Simulation summary

Compound, Symmetry, System, Theory, Offset of the first spectral maximum above the first inflection [eV]
Br6CuS2, "P-1, no. 2", -, r2SCAN, 0.5
Cu2(PO4)F, C2/c, -, r2SCAN, 0.4
KNiIO6 (potassium nickel(IV) periodate), "P312, no. 149", -, r2SCAN, 0.4
AlGd3O, "Pm-3m, no. 221", -, r2SCAN, 0.6
KNiPO4 (potassium nickel phosphate), "Pna21, no. 33", -, r2SCAN, 5.3
Br2Ho2S, "R-3m, no. 166", -, r2SCAN, 0.7
LiCrP2O7, P21, -, r2SCAN, 4.5
ClN2Nd3, "P63/mmc, no. 194", -, r2SCAN, 2.7
Cr5O16P4, "P-1, no. 2", -, r2SCAN, 5.2
Br2SSc2, "R-3m, no. 166", -, r2SCAN, 0.7
CuFNbO3, "P-1, no. 2", "element: O, hole: whole", r2SCAN, 1.7
Cu3Mo2O9, "P-1, no. 2", -, r2SCAN, 0.5
LiMnO4V, "Cmcm, no. 63", -, r2SCAN, 0.5